## copper aluminum disulfide (CuAlS$_2$) in R-3m, No. 166
mBJ results
calculated band-gap energy: 2.2 eV
measured: CuAlS2 (chalcopyrite, I-42d): band gap 3.49 eV

## fluorine (F) in I-43m, No. 217
GLLB-SC results
remark: doubtful: the pseudopotential, basis or grid may have caused an error
directionally averaged hole effective mass (harmonic mean): 1.710 m₀

## K$_2$HgSnSe$_4$ in I-42m, No. 121
PBEsol results
C13: 9.19 GPa
C33: 62.33 GPa
C44: 8.17 GPa
VRH Poisson's ratio: 0.274
polycrystalline P-wave velocity: 2.667 km s⁻¹
aggregate shear-wave velocity V$_S$: 1.489 km s⁻¹

## sodium monouranate (Na$_2$UO$_4$) in Cmmm, No. 65
MACE-MPA-0 (machine-learned potential) results
enthalpy of formation: -2.7 eV atom⁻¹
measured: Na2UO4 (β): formation enthalpy -1884.6 kJ/mol (298.15 K, solution calorimetry)